Within DFT (PBEsol), cubic Zr3Sc [No. 221] is found to have an electron-phonon coupling constant λ of 1.194 and an electrons' mean free path at 300 K of 2.022 nm.

cubic NbMo [No. 221] was studied in r2SCAN meta-GGA, where its electron-phonon coupling constant λ equals 0.288 and its electrons' mean free path at 300 K equals 15.43 nm.

beta1-Ni3Si (at p = 1.5 GPa) was studied in r2SCAN meta-GGA (remark: doubtful), where its electron-phonon coupling constant λ equals 0.123 and its electrons' mean free path at 300 K equals 9.398 nm.

fluorite-type PtGa2 [No. 225] (+1% (110) biaxial strain) was studied in DFT (PBEsol), where its electron-phonon coupling constant λ equals 0.663 and its electrons' mean free path at 300 K equals 7.666 nm.

B2 CaCd was studied in r2SCAN meta-GGA, where its electron-phonon coupling constant λ equals 0.353 and its electrons' mean free path at 300 K equals 10.04 nm.

Within DFT (PBEsol), B2 ScAg [No. 221] is found to have an electron-phonon coupling constant λ of 0.386 and an electrons' mean free path at 300 K of 4.931 nm.

C54 TiSi2 [Fddd] (at 6 GPa) was studied in DFT (PBEsol), where its electron-phonon coupling constant λ equals 0.252 and its electrons' mean free path at 300 K equals 13.88 nm.

L12 TiRh3 was studied in DFT (PBEsol) (remark: doubtful), where its electron-phonon coupling constant λ equals 0.390.

Within r2SCAN meta-GGA, fcc Ag (at p = 4.5 GPa) is found to have an electron-phonon coupling constant λ of 0.119 and an electrons' mean free path at 300 K of 57.43 nm. Experimentally, Ag (Fm-3m) at ambient pressure has an electron–phonon coupling constant of 0.11 (tunnelling).

cubic Cu [No. 225] was studied in DFT (PBEsol), where its electron-phonon coupling constant λ equals 0.118 and its electrons' mean free path at 300 K equals 40.49 nm. As measured, it has an electron–phonon coupling constant of 0.08 (femtosecond pump-probe reflectivity).

orthorhombic WTaC2 [No. 44] (at the lattice parameters of WMoC2) was studied in DFT (PBEsol), where its electron-phonon coupling constant λ equals 0.580 and its electrons' mean free path at 300 K equals 4.303 nm.

Within DFT (PBEsol), beta-brass (CuZn) is found to have an electron-phonon coupling constant λ of 0.319 and an electrons' mean free path at 300 K of 16.53 nm.

LuNi2 Laves phase [Fd-3m] was studied in DFT (PBEsol), where its electron-phonon coupling constant λ equals 0.196 and its electrons' mean free path at 300 K equals 7.440 nm.

Within r2SCAN meta-GGA, cubic ScAl3 [No. 221] (at the lattice parameters of RhAl3) is found to have an electron-phonon coupling constant λ of 0.139 and an electrons' mean free path at 300 K of 38.50 nm.

rock-salt HfC [Fm-3m] (-0.5% biaxial strain in the (110) plane) was studied in DFT (PBEsol), where its electron-phonon coupling constant λ equals 0.176 and its electrons' mean free path at 300 K equals 24.64 nm.

Within r2SCAN meta-GGA, cubic TaWTiRu [No. 216] (at the lattice parameters of TaWMoRu) is found to have an electron-phonon coupling constant λ of 0.264 and an electrons' mean free path at 300 K of 12.63 nm.

Within DFT (PBEsol), cubic Al [No. 225] (at p = 9 GPa) is found to have an electron-phonon coupling constant λ of 0.310 and an electrons' mean free path at 300 K of 32.14 nm. Experiment gives Al (Fm-3m) at ambient pressure an electron–phonon coupling constant of 0.38 (by McMillan's formula).

hexagonal MoP [No. 187] (+1.5% [1-100] uniaxial strain) was studied in DFT (PBEsol), where its electron-phonon coupling constant λ equals 0.267 and its electrons' mean free path at 300 K equals 10.89 nm.

In [I4/mmm] (+1% biaxial strain in the (110) plane) was studied in r2SCAN meta-GGA, where its electron-phonon coupling constant λ equals 1.106 and its electrons' mean free path at 300 K equals 7.954 nm. In experiments on unstrained In (I4/mmm), the electron–phonon coupling constant is 0.8 (recommended thermodynamic lambda).

rock-salt LaTe [No. 225] was studied in DFT (PBEsol) (remark: doubtful), where its electron-phonon coupling constant λ equals 0.412.

Within DFT (PBEsol), CsCl-type MgAg (at p = 15 GPa) is found to have an electron-phonon coupling constant λ of 0.160 and an electrons' mean free path at 300 K of 35.78 nm.

Within r2SCAN meta-GGA, cubic TiRu [No. 221] (at the lattice parameters of VRu) is found to have an electron-phonon coupling constant λ of 0.130 and an electrons' mean free path at 300 K of 40.74 nm.

Within DFT (PBEsol), B2 SiOs is found to have an electron-phonon coupling constant λ of 0.168 and an electrons' mean free path at 300 K of 40.62 nm.

B2 IrAl [No. 221] (at p = 6 GPa) was studied in DFT (PBEsol), where its electron-phonon coupling constant λ equals 0.096 and its electrons' mean free path at 300 K equals 122.0 nm.